First-principles data

compound	space group	case	functional	exfoliation energy from HSE06 with the Tkatchenko–Scheffler correction [meV/Å^2]
MgSn18S41	P1	scheme: MBD-FI, parts: layers	HSE06+TS (on r2SCAN+rVV10's structures)	9.8